MoWTe₄ (P-3m1, trigonal), superlattice period 2 + 2 by rVV10 => cell volume per atom 26.6 Å³ per atom
AuAg₄Sn (C2/m, monoclinic) by r2SCAN+rVV10 => cell volume per atom 17.9 Å³ per atom
SiGe (Fmmm, orthorhombic), under an applied pressure of 1 GPa by PET-OMAD-S (machine-learned potential) => cell volume per atom 22.2 Å³ per atom
BeTe (F-43m, cubic) by AFQMC => cell volume per atom 22.3 Å³ per atom
La₂Ru₄ZnGe₃ (P-4m2, tetragonal) by r²SCAN => cell volume per atom 18.6 Å³ per atom
Cs₃F₂I (P-3m1, trigonal) by r²SCAN => cell volume per atom 35.2 Å³ per atom
Ni₅As (Cmmm, orthorhombic) by GGA-PBEsol => cell volume per atom 10.8 Å³ per atom
cubic perovskite CsTaO₃ by LDA => cell volume per atom 13.4 Å³ per atom
Na₂Pd₃O₄ (Immm, orthorhombic), +1% uniaxial strain parallel to [001] by HSE => cell volume per atom 12.3 Å³ per atom
PrNi2SiGe (Cmcm) by HSE (remark: not the ground state) => cell volume per atom 16.2 Å³ per atom
MnFeNiGa (F-43m, cubic), under an applied pressure of 10 GPa by MACE-MPA-0 (machine-learned potential) => cell volume per atom 11.5 Å³ per atom
MoNiAl₂ (P4/mmm, tetragonal) by HSE => cell volume per atom 13.4 Å³ per atom
Hf₂Sn (I4/mcm, tetragonal) by r2SCAN+SOC => cell volume per atom 22.0 Å³ per atom
Y₂Rh₃Zn (R-3m, rhombohedral) by GGA-PBEsol => cell volume per atom 17.2 Å³ per atom
MgIn₃ (Pm-3m, cubic) by vdW-DF-cx => cell volume per atom 24.7 Å³ per atom
CaRh₂TlSi (I4mm, tetragonal), under an applied pressure of 5 GPa by r²SCAN => cell volume per atom 18.5 Å³ per atom